First-principles data

Compound  Symmetry  Case  measured  Method  Remark  Result
monoclinic Mo3VS7Se  Cm  -  -  PBE+D3(BJ)  -  lattice parameter along the a axis 24.60 Å; length of lattice vector b 3.164 Å; c 5.480 Å; calculated density 5.129 g/cc; mean distance to the closest neighbouring atom 2.383 Å; angle β between the conventional lattice vectors a and c 102.8 deg
monoclinic Mo3Fe3GaGe  Pm  -  -  PBE  -  mean atomic volume 14 Å^3/atom
tetragonal SnF2  P41212  +0.8% uniaxial strain along [100]  -  PBE  without LO-TO splitting  highest phonon wavenumber at q = 0 (without LO–TO splitting) 414 cm⁻¹
rhombohedral ordered Al0.5InGa0.5O3  R3  -  -  PBE  -  calculated density 6.241 g/cc; mean distance to the closest neighbouring atom 1.995 Å; lattice parameter along the a axis 5.286 Å; c 13.93 Å; average distance from the Al site to its 6 nearest neighbors 1.967 Å
ε-Fe  -  +1.5% biaxial strain in the (0001) plane  -  optB88-vdW  -  N(E) within ~0.2 eV of E_F 1.268 states/eV per atom; Fermi velocity averaged over the Fermi surface 3.581 10⁵ m/s; strain-induced change in total energy 9.951 meV/atom; average of the two in-plane principal stresses (tension taken as positive) 8.258 GPa
tetragonal ordered Hf0.5Zr0.5O2  P-4m2  -1.2% biaxial strain in the (001) plane  -  PET-OMAD-S (machine-learned potential)  -  mean atomic volume 11 Å^3/atom
trigonal ordered Cd0.5Zn0.5Se0.5Te0.5  P3m1  -  -  WC  -  enthalpy of formation -0.4 eV/atom
monoclinic ordered Hf0.25Zr0.5Ti0.25O2  Pm  -  -  HSE06  -  calculated band gap E_g 3.9 eV
tetragonal La3Ti2N3O4  I-4m2  -1.5% biaxial strain in the (001) plane  -  PBEsol  -  calculated minimum direct energy gap 1.006 eV
vacancy-ordered double perovskite Rb2SnCl6  Fm-3m  +1.5% uniaxial strain along [110]  -  PBEsol  -  calculated density 3.212 g/cc; mean distance to the closest neighbouring atom 2.695 Å; shortest Cl–neighbor distance in the first coordination shell 2.443 Å; largest Cl–ligand distance in the first coordination shell 2.448 Å; average transverse strain -0.379 %
ordered TaWS2Te1.5Se0.5  -  freestanding sheet  -  PBEsol  -  enthalpy of formation -0.6 eV/atom
W2Ni3Si  P63/mmc  -1.5% uniaxial strain along [0001]  -  PBE  -  N(E) within ~0.4 eV of E_F 0.953 states/eV per atom; strain-induced change in total energy 3.783 meV/atom; uniaxial tensile stress (negative in compression) -6.284 GPa
orthorhombic ordered W0.25Mo0.75Te2  Imm2  -2.4% biaxial strain in the (001) plane  -  rev-vdW-DF2  -  lattice parameter along the a axis 3.450 Å; length of lattice vector b 27.46 Å; c 6.176 Å; calculated density 8.470 g/cc; mean distance to the closest neighbouring atom 2.717 Å; shortest W–neighbor distance in the first coordination shell 2.722 Å
rhombohedral ordered AlP0.5As0.5  R3m  at 3 GPa  -  revPBE+D3(BJ)  -  mean atomic volume 20 Å^3/atom
orthorhombic W5Ta  Cmmm  -  -  EAM (force field)  -  lowest ω_opt(Γ) (< 0 if imaginary) 58.75 cm⁻¹
tetragonal Ba2PNbO6  P4/mmm  -  -  BLYP  -  N(E) within ~0.2 eV of E_F 0.062 states/eV per atom
trigonal GaAl2P3  P3m1  -  -  PET-OMat-S+D3(BJ) (machine-learned potential)  -  mean atomic volume 20 Å^3/atom
Ni2SiO4  Fd-3m  -2.4% biaxial strain in the (111) plane  -  rigid-ion Morse (force field)  -  strain-induced change in total energy 14.52 meV/atom; average of the two in-plane principal stresses (tension taken as positive) -10.67 GPa
rhombohedral KNbO3  R3m  -  KNbO3 (Amm2): density 4.64 g/cm³ (298 K)  PBE  -  lattice parameter along the a axis 5.727 Å; c 7.058 Å; calculated density 4.473 g/cc; mean distance to the closest neighbouring atom 2.058 Å; shortest O–neighbor distance in the first coordination shell 1.880 Å; largest O–ligand distance in the first coordination shell 1.880 Å
TaN  I41md  -2% biaxial strain in the (001) plane  -  r²SCAN  -  hole effective mass m_h* harmonically averaged over directions 0.171 m_0; average of the two in-plane principal stresses (tension taken as positive) -19.09 GPa
cubic YCd3  Fm-3m  -  -  PBEsol  -  lowest ω_opt(Γ) (< 0 if imaginary) 98.53 cm⁻¹
orthorhombic CoNiAl2  Cmmm  -0.5% biaxial strain in the (001) plane  -  PBEsol  -  calculated band gap E_g 0.0 eV
Zn4S2SeTe  Pmm2  -2% biaxial strain in the (010) plane  -  TPSS  -  mean atomic volume 22 Å^3/atom
trigonal WCrN2  P3m1  -  -  PBE  doubtful  DOS at E_F 0.541 states/eV per atom
monoclinic TiNbCN  Cm  -  -  PBEsol  -  enthalpy of formation -1.2 eV/atom
tetragonal AgTl  P4/mmm  -  -  PBE  -  N(E) within ~0.2 eV of E_F 0.345 states/eV per atom; isotropic shear modulus μ (Hill approximation) 3.70 GPa; E_Hill 10.76 GPa; c11 43.77 GPa; c12 35.92 GPa; c13 40.58 GPa
Cu2InAlS4  I-4  -1% biaxial strain in the (001) plane  -  PBE+D3(BJ)  -  mean atomic volume 20 Å^3/atom
cubic Y2CdSe4  Fd-3m  at 0.5 GPa  -  RPBE  -  hole effective mass m_h* harmonically averaged over directions 0.356 m_0
tetragonal ordered Ge0.5Si0.5O2  I41/a  on the lattice of ZrSiO4  -  PBE  -  calculated minimum direct energy gap 0.783 eV
orthorhombic WVB2  Pmm2  -  -  PBE  -  calculated density 9.836 g/cc; mean distance to the closest neighbouring atom 2.013 Å; lattice parameter along the a axis 2.964 Å; length of lattice vector b 3.174 Å; c 4.601 Å; average distance from the B site to its 6 nearest neighbors 2.097 Å
TaW4  C2/m  +1.2% biaxial strain in the (001) plane  -  EAM (force field)  -  strain-induced change in total energy 7.283 meV/atom; average of the two in-plane principal stresses (tension taken as positive) 5.932 GPa
trigonal SnPt2S3Se3  P3m1  +1.5% uniaxial strain along [11-20]  -  PBE0@PBE  -  calculated minimum direct energy gap 1.935 eV